First-principles data

MgCd2InPd6Si2 in #160 by revTPSS (remark: doubtful: it includes the strain energy of another functional's geometry) → mixing enthalpy with respect to R3m MgCdPd3Si and R3m CdInPd3Si -0.499 meV atom⁻¹